Calculated properties

compound, symmetry, case, experiment, method, remark, result
AuInSb2, P-4m2, -, -, SCAN, -, density of states within about 0.2 eV of the Fermi energy 0.471 states/eV per atom; average Fermi velocity 7.217 10⁵ m/s
AsIn3P2, I-4m2, -, -, optB88-vdW, doubtful: it includes the strain energy of another functional's geometry, formation energy per atom -0.21 eV/atom
Hf2N2S, P6_3/mmc, -, -, DFT (PBEsol), -, orientationally averaged effective hole mass (harmonic average) 0.423 m0; Voigt–Reuss–Hill shear modulus 80.45 GPa; Hill-averaged Young's modulus 210.7 GPa; elastic tensor component C11 304.2 GPa; elastic tensor component C12 172.4 GPa
carobbiite (FK), -, -, band gap 10.7 eV (rocksalt), HSE06@PBE, -, calculated E_gap 8.06 eV
Mg2STe3Zn2, Pmm2, -, -, PET-OMat-S (machine-learned potential), -, lowest optical phonon frequency at Γ (imaginary shown as negative) 43.29 1/cm
Pb4S5Sb2Te2, R-3m, "ε_[1-100] = -1.6%, uniaxial", -, rev-vdW-DF2, doubtful: the gap is so narrow that the bands may be inverted, orientationally averaged effective hole mass (harmonic average) 0.100 m0
CoCuRu, Imm2, -, -, r2SCAN meta-GGA, -, density of states within about 0.2 eV of the Fermi energy 0.886 states/eV per atom; average Fermi velocity 3.412 10⁵ m/s; spin polarisation of the electronic states near the Fermi level -2.00 %; maximum spin magnetic moment on a single atom 1.915 Bohr magnetons
Zn8S7Se, Pm, -1.5% uniaxial strain along [010], -, Stillinger-Weber (force field), -, strain-induced change in total energy 1.002 meV atom⁻¹; uniaxial normal stress (compression negative) -1.129 GPa
PtSb2Zn, P-3m1, -, -, DFT (PBE), -, atomic volume 22.6 Å^3/atom
NiO, Fm-3m, "biaxial ε_∥ = -1.5%, (001) plane", -, DFT-LDA, not the ground state, magnetic moment per atom 0.00 μ_B/atom
CCa4I4, I4/mmm, -, -, DFT-LDA, -, atomic volume 27.3 Å^3/atom
C3Hf3PZr, Pmmm, -, -, DFT (PBE), -, formation energy per atom -0.95 eV/atom
Cr2Te3, R-3, -, -, PET-OMat-S (machine-learned potential), -, lowest optical phonon frequency at Γ (imaginary shown as negative) 77.42 1/cm
I4InNa, -, atomically thin sheet, -, PBE0@PBE, -, calculated minimum vertical band gap 3.258 eV
CoPdPtZn, Pmm2, -, -, DFT (PBEsol), -, electronic density of states at the Fermi level N(E_F) 0.959 states/eV per atom; average Fermi velocity 2.520 10⁵ m/s; spin polarisation of the electronic states near the Fermi level -72.46 %; maximum spin magnetic moment on a single atom 1.946 Bohr magnetons
Al3AsPSb, P3m1, -, -, DFT (PBE), -, bulk modulus B 63 GPa